compound & case & theory & remark & result \\
\hline
near-interface Ge dangling-bond defect backed by one Ge and two Si at SiO$_{2}$ on relaxed Si$_{0.75}$Ge$_{0.25}$(001) & 1.4 Å into the Si0.75Ge0.25 from interface 1, total charge +1, reaction: Ge-H + H on an anion → bare Ge + H2 & r2SCAN meta-GGA & one path at one site in one model; the reactants have a lower arrangement; only H's modes are counted; the same calculation in HSE06 missed its lab check & forward-barrier shift from zero-point motion with hydrogen -0.101 eV; ΔZPE of the forward barrier for D -0.071 eV; zero-point energy correction to the reverse barrier for hydrogen -0.015 eV; zero-point contribution to the barrier of the back reaction with deuterium -0.010 eV; ZPE correction to the reaction energy (H) -0.086 eV; difference in zero-point energy between products and reactants, with deuterium -0.061 eV \\
native O atom near the interface of SiO$_{2}$ on Si(110) & 1.0 Å into the amorphous SiO2 from interface 2, total charge +1, reaction: H in a bond of the channel → H on the interface's O & r2SCAN meta-GGA & one path at one site in one model; only H's modes are counted; not checked against measurements & forward-barrier shift from zero-point motion with hydrogen -0.073 eV; ΔZPE of the forward barrier for D -0.051 eV; zero-point energy correction to the reverse barrier for hydrogen -0.157 eV; zero-point contribution to the barrier of the back reaction with deuterium -0.111 eV; ZPE correction to the reaction energy (H) 0.084 eV; difference in zero-point energy between products and reactants, with deuterium 0.059 eV \\
oxygen vacancy (V_O) in the vicinity of the Al$_{2}$O$_{3}$/Al$_{0.25}$Ga$_{0.75}$N(0001) interface & 1.1 Å into the amorphous Al2O3 from interface 2, the N face, (000-1), of Al0.25Ga0.75N against Al2O3, total charge +2, reaction: among the atoms of H in the O vacancy + H on a nearby anion, a step that breaks Al-O, Al-O, O-Al and O-H and forms O-H & r2SCAN meta-GGA & one path at one site in one model; a more direct path may be much lower; only H's modes are counted, with one too many at the saddle; not checked against measurements & forward-barrier shift from zero-point motion with hydrogen -0.113 eV; ΔZPE of the forward barrier for D -0.080 eV; zero-point energy correction to the reverse barrier for hydrogen -0.112 eV; zero-point contribution to the barrier of the back reaction with deuterium -0.079 eV; ZPE correction to the reaction energy (H) -0.001 eV; difference in zero-point energy between products and reactants, with deuterium -0.001 eV \\
Si3≡C• dangling bond near the SiO$_{2}$/4H-SiC polar-face interfaces, model 3 & 0.8 Å into the 4H-SiC from interface 2, the C face, (000-1), of 4H-SiC against SiO2, total charge +1, reaction: C-H + H on an anion → bare C + H2 & r2SCAN meta-GGA & one path at one site in one model; only H's modes are counted; the same calculation in HSE06 missed its lab check & forward-barrier shift from zero-point motion with hydrogen -0.256 eV; ΔZPE of the forward barrier for D -0.181 eV; zero-point energy correction to the reverse barrier for hydrogen -0.052 eV; zero-point contribution to the barrier of the back reaction with deuterium -0.036 eV; ZPE correction to the reaction energy (H) -0.205 eV; difference in zero-point energy between products and reactants, with deuterium -0.145 eV \\
reaction Al(CH3CH(CH2)CH3)3* → Al(CH3CH(CH2)CH3)2* + CH3CH(CH2)CH3* on Al-terminated θ-CuAl2(001) precovered with 1.6 dmap per nm² & 1.83 nm² cell, dmap: 1-dimethylamino-2-propoxide & rev-vdW-DF2 & the surface itself rearranges; the layer rearranges into a higher form than its reference, and a lower one may exist & zero-point energy correction to the forward activation energy 0.01 eV \\